Simulation summary

Calculations on AuPtFe<sub>2</sub> (space group Pmmm) with DFT-r2SCAN yield an interband ε<sub>2</sub> averaged over 800–2500 nm of 24.